First-principles data

We ran LAK on Ni8N (Fm-3m) (+1.5% uniaxial strain along [001]) and found that its theoretical band gap is 0.00 eV.
When monoclinic C<sub>6</sub>H<sub>3</sub>Cl<sub>3</sub> (C2/c, No. 15) (under biaxial strain of -2.4% in the (001) plane) is calculated with HSE06+D3, the theoretical band gap is 4.85 eV.
When tetragonal Fe<sub>4</sub>Co<sub>3</sub>Pd (I4/mmm, No. 139) is calculated with r2SCAN, the theoretical band gap is 0.00 eV.
When cubic KSbF<sub>6</sub> (Fm-3m, No. 225) (uniaxial [001] strain of +1%) is calculated with HSE06@PBE, the theoretical band gap is 7.82 eV.
We ran r2SCAN on tetragonal Hf<sub>2</sub>MnPt<sub>9</sub> (P4/mmm, No. 123) (antiferromagnetic order between adjacent (110) planes) and found that its theoretical band gap is 0.00 eV.
When La6GeTe3S2 (C2/m) (-1.2% uniaxial strain along [010]) is calculated with PBEsol, the theoretical band gap is 0.00 eV.
We ran r2SCAN on ZrTi4Ir (C2/m) (+2.25% biaxial strain in the (001) plane, other dimensions held) and found that its theoretical band gap is 0.00 eV.
We ran sX-LDA on TeAsI (C2/m) and found that its theoretical band gap is 0.67 eV.